Simulation summary

PBEsol+DMFT gives Pt₃PdTe₈ [R3̄m] a largest lasting moment of a d shell in the paramagnet of 0.035 μB, a largest instantaneous moment of a d shell of 0.826 μB and a mass enhancement of the quasiparticles of 1.007. PBEsol+DMFT predicts that Ru₂AlB₂ [Cmmm] has a largest lasting moment of a d shell in the paramagnet of 0.041 μB, a largest instantaneous moment of a d shell of 1.474 μB and a mass enhancement of the quasiparticles of 1.112. PBEsol+DMFT gives VW4S6Se4 [P3m1] a largest lasting moment of a d shell in the paramagnet of 0.618 μB, a largest instantaneous moment of a d shell of 1.932 μB and a mass enhancement of the quasiparticles of 1.297. PBEsol+DMFT gives VAu₂ [Cmcm] ((001) plane strained biaxially by -1.5%, remaining dimensions unchanged) a largest lasting moment of a d shell in the paramagnet of 2.132 μB and a largest instantaneous moment of a d shell of 2.680 μB. PBEsol+DMFT gives WTiTe4 [Cm] a largest lasting moment of a d shell in the paramagnet of 0.185 μB, a largest instantaneous moment of a d shell of 1.622 μB and a mass enhancement of the quasiparticles of 1.069. PBEsol+DMFT gives Pt4NiCu5 [P4/mmm] (-1% biaxial strain in the (001) plane) a largest lasting moment of a d shell in the paramagnet of 0.432 μB, a largest instantaneous moment of a d shell of 1.001 μB and a mass enhancement of the quasiparticles of 1.213. PBEsol+DMFT gives Cd₂Fe₂Ge₂N [C2/m] a largest lasting moment of a d shell in the paramagnet of 0.296 μB, a largest instantaneous moment of a d shell of 1.797 μB and a mass enhancement of the quasiparticles of 1.359. PBEsol+DMFT predicts that Pt5Ni2 [I4/mmm] (+1% uniaxial strain along [110]) has a largest lasting moment of a d shell in the paramagnet of 0.347 μB, a largest instantaneous moment of a d shell of 1.042 μB and a mass enhancement of the quasiparticles of 1.415.